Calculated properties

Crystal  Space group  System  Functional  Remark  Result
Au₂PSr  I4̄m2, No. 119  (100) facet, thickness t = 4.3 Å  GGA-PBEsol  -  computed band-gap energy 0.0 eV
CoCu2Al4  C2/m  -  MACE-MPA-0 (machine-learned potential)  -  min. optical phonon freq. at Γ (imag. as negative) 79.76 cm-1
C₇NbZr₆  R3̄m, No. 166  hafnium dopant on a zirconium site (site 1 of 3), site fraction 1/18  HSE06  -  D(E) averaged from about 0.4 eV below to about 0.4 eV above E_F 0.158 states/eV per atom
UAl₃ (uranium trialuminide)  Pm3̄m, No. 221  (111) facet, thickness t = 12.2 Å  r²SCAN  not the ground state; doubtful  surface energy 1.5 J/m^2
CHf₂Zn  Cmcm, No. 63  (001) facet, thickness t = 8.9 Å  GGA-PBEsol  -  surface energy 1.9 J/m^2
Cd₃HgS₂Se₂  R3m, No. 160  -  HSE06  -  E_form -0.6 eV per atom
Be2ZnCdSi4P8  C2  -  r²SCAN  -  D(E) averaged from about 0.4 eV below to about 0.4 eV above E_F 0.077 states/eV per atom; ΔE_mix vs. Ama2 BeZnSi₂P₄ and Ama2 BeCdSi₂P₄ -0.144 meV atom⁻¹
FeGaV  -  (110)-oriented slab, ~10 Å thick, outermost Ga replaced by Al  GGA-PBEsol  -  D(E) averaged from about 0.2 eV below to about 0.2 eV above E_F 0.787 states/eV per atom; spin polarisation near the Fermi level -4.65 %; maximum local spin moment 0.648 μ_B
AgO₆V₂  P1̄, No. 2  (110) facet, thickness t = 9.9 Å  TASK  -  maximum local spin moment 0.466 μ_B
AlCdCuS₃  Cm, No. 8  neutral cadmium on the aluminum site, 36-atom cell, chemical potentials of the pure elements  optPBE-vdW  doubtful: it includes the strain energy of another functional's geometry  formation enthalpy 2.2 eV
NiGa₂O₄ (nickel gallium oxide)  Imma, No. 74  nitrogen dopant on an oxygen site (next to 3 Ga and 1 Ni), site fraction 1/16  N12  not the ground state; doubtful: it includes the strain energy of another functional's geometry  substitution energy E_sub 3.6 eV
ScIrCoSn  F-43m  (110) surface, 8.9 Å film  r²SCAN  -  mean nearest-neighbour (NN) spacing 2.662 Å; vertical distance between the film's topmost and bottommost nuclei 7.022 Å; closest atom–atom distance 2.590 Å